Au1 Cu12 Pt3 (space group P4/mmm) | DFT (r2SCAN) | ⟨V_Bader⟩(Pt): 17.7 Å3 | ⟨V_Bader⟩(Cu): 10.9 Å3 | ⟨V_Bader⟩(Au): 17.9 Å3
At3 Fr1 Ge1 (space group R3m) | r2SCAN+rVV10 | average QTAIM charge of Fr: 0.83 e | average QTAIM charge of Ge: 0.51 e | average QTAIM charge of At: -0.45 e